[r2SCAN+U] sodium iron double molybdate (C2/c), (100) face, outermost layer O, subsurface MoO and O: local magnetic moment of the topmost Fe atoms = 3.86 Bohr magnetons
[DFT-r2SCAN] SrRuO4 (I41/a), (112) face, outermost layer O, subsurface O: local magnetic moment of the topmost Ru atoms = 0.76 Bohr magnetons
[DFT-r2SCAN] hcp Dy (P63/mmc), (10-11) surface, ending in Dy over Dy (remark: 4f moments left out): local magnetic moment of the topmost Dy atoms = 0.29 Bohr magnetons
[DFT-r2SCAN] Fe3Co (Cmcm), (001) face, outermost layer Fe3Co, subsurface Fe3Co: local magnetic moment of the topmost Fe atoms = 2.99 Bohr magnetons, local magnetic moment of the topmost Co atoms = 1.96 Bohr magnetons
[DFT-r2SCAN] EuIrAl4Si2 (P4/mmm), (001) face, outermost layer a half-occupied layer of Eu, subsurface Si: local magnetic moment of the topmost Eu atoms = 6.81 Bohr magnetons
[r2SCAN+rVV10] Pr2USe5 (Pnma), (100) face, outermost layer a half-occupied layer of Se, subsurface U (remark: 4f moments left out): local magnetic moment of the topmost U atoms = 2.00 Bohr magnetons
[DFT-r2SCAN] nickel (Fm-3m), (111) face, outermost layer Ni, subsurface Ni: local magnetic moment of the topmost Ni atoms = 0.86 Bohr magnetons
[DFT-r2SCAN] hcp Gd (P63/mmc), (0001) surface, ending in Gd over Gd: local magnetic moment of the topmost Gd atoms = 7.83 Bohr magnetons
[DFT-r2SCAN] Mn2Ge (P-62m), (10-10) face, outermost layer Mn, subsurface Ge, Mn and Mn2Ge: local magnetic moment of the topmost Mn atoms = 3.74 Bohr magnetons
[DFT-r2SCAN] zircon-type yttrium chromate(V), (110) face, outermost layer 2 O, subsurface YCr: local magnetic moment of the topmost Cr atoms = 0.39 Bohr magnetons
[DFT-r2SCAN] Cr5Al8 (R3m), (11-20) surface, ending in Al over Cr2Al3: local magnetic moment of the topmost Cr atoms = 3.25 Bohr magnetons
[DFT-r2SCAN] CuZrF6 (P-1), (010) surface, ending in F over 2 F: local magnetic moment of the topmost Cu atoms = 0.80 Bohr magnetons
[r2SCAN+U] InMoO4 (Cmmm), (100) face, outermost layer O, subsurface InMoO2: local magnetic moment of the topmost Mo atoms = 0.44 Bohr magnetons
[DFT-r2SCAN] Ti3VC3 (Cmcm), (001) face, outermost layer Ti3VC3, subsurface Ti3VC3: local magnetic moment of the topmost V atoms = 0.65 Bohr magnetons
[r2SCAN+U] Ti3V2O9 (C2/c), (11-4) face, outermost layer 2 O (out of Ti2O9), subsurface Ti2O7 (out of Ti2O9) and Ti2V4: local magnetic moment of the topmost V atoms = 1.43 Bohr magnetons
[DFT-r2SCAN] Gd5Ru2O12 (C2/m), (100) face, outermost layer 2 Gd, subsurface 2 O: local magnetic moment of the topmost Gd atoms = 6.79 Bohr magnetons, local magnetic moment of the topmost Ru atoms = 1.26 Bohr magnetons
[DFT-r2SCAN] ZnVSF5 (P-1), (001) face, outermost layer a half-occupied layer of S, subsurface a half-occupied layer of S and Zn: local magnetic moment of the topmost V atoms = 1.26 Bohr magnetons
[DFT-r2SCAN] V5Sb4 (I4/m), (110) surface, ending in Sb over V: local magnetic moment of the topmost V atoms = 2.05 Bohr magnetons
[DFT-r2SCAN] Ca2MnGaO5 (Ima2), (110) surface, ending in half a plane of Mn over CaO: local magnetic moment of the topmost Mn atoms = 3.55 Bohr magnetons
[DFT-r2SCAN] Sr2InIrO6 double perovskite, (010) face, outermost layer O, subsurface O and SrO: local magnetic moment of the topmost Ir atoms = 0.70 Bohr magnetons
[DFT-r2SCAN] CaCr2Al20 (Fd-3m), (110) face, outermost layer a half-occupied layer of CrAl, subsurface 2 Al: local magnetic moment of the topmost Cr atoms = 3.40 Bohr magnetons
[DFT-r2SCAN] FeCo3Ga2 (P-3m1), (0001) face, outermost layer a half-occupied layer of Ga, subsurface Co and Ga: local magnetic moment of the topmost Co atoms = 1.48 Bohr magnetons, local magnetic moment of the topmost Fe atoms = 2.92 Bohr magnetons
[r2SCAN+rVV10] Sr2MnSb2 (Pnma), (100) surface, ending in half a plane of Sb over 2 Sb and Mn: local magnetic moment of the topmost Mn atoms = 3.90 Bohr magnetons
[DFT-r2SCAN] LaCrOS2 (Pnma), (100) surface, ending in S over Cr: local magnetic moment of the topmost Cr atoms = 2.76 Bohr magnetons
[DFT-r2SCAN] CuTi(PO4)2 (P21/m), (010) surface, ending in O over O and CuTiP2O4: local magnetic moment of the topmost Cu atoms = 0.71 Bohr magnetons
[r2SCAN+U] iron monoxide (C2/c), (11-1) face, outermost layer O, subsurface 2 Fe: local magnetic moment of the topmost Fe atoms = 3.18 Bohr magnetons
[DFT-r2SCAN] CoPt7 (Fm-3m), (110) face, outermost layer a half-occupied layer of Pt, subsurface CoPt3: local magnetic moment of the topmost Pt atoms = 0.24 Bohr magnetons, local magnetic moment of the topmost Co atoms = 2.38 Bohr magnetons
[DFT-r2SCAN] MnCu4Sn (F-43m), (110) face, outermost layer a half-occupied layer of Cu, subsurface MnCu2Sn: local magnetic moment of the topmost Mn atoms = 4.26 Bohr magnetons
[DFT-r2SCAN] NpAu2Si2 (I4/mmm), (101) face, outermost layer a half-occupied layer of Np, subsurface Au: local magnetic moment of the topmost Np atoms = 3.82 Bohr magnetons
[r2SCAN+rVV10] RbVP2S7 (C2), (10-1) face, outermost layer P, subsurface S: local magnetic moment of the topmost V atoms = 0.00 Bohr magnetons
[DFT-r2SCAN] AgBiCu2F8 (I422), (112) face, outermost layer F, subsurface F, F, F and AgBiCu2: local magnetic moment of the topmost Cu atoms = 0.74 Bohr magnetons
[DFT-r2SCAN] FeNi8 (I4/mmm), (301) face, outermost layer FeNi8, subsurface FeNi8: local magnetic moment of the topmost Ni atoms = 0.83 Bohr magnetons, local magnetic moment of the topmost Fe atoms = 3.21 Bohr magnetons